Simulation summary

* L10 IrMn (#123), +5.4% [110]/[001] shear strain: rSCAN net moment 0.00 μB/atom
* Lu2Mn3NiSn4 (#21), in the unit cell of Lu2Mn3NiGe4: DFT-HSE06 net moment 1.20 μB/atom
* Fe3Ni5 (P2/m): DFT (LDA) net moment 1.34 μB/atom
* Ag3Au5V2 (#38): PBEsol+SOC net moment 0.33 μB/atom